First-principles data

With PET-MAD-S 1.6 (machine-learned potential), we obtain for In4Al2N5Sb (P3m1, #156) a formation energy of -0.27 eV/atom.
Calculations on LaInSe2 (Amm2) with PET-OMAD-S (machine-learned potential) yield a formation energy of -1.34 eV/atom.